Calculated properties

When orthorhombic AuPdMn2 (Pmmm, No. 47) is calculated with r²SCAN, the 3d-projected local density of states at the Fermi level per eV per manganese atom is 0.20, the 4d-projected local density of states at the Fermi level per eV per palladium atom is 0.11 and the 5d-projected local density of states at the Fermi level per eV per gold atom is 0.064.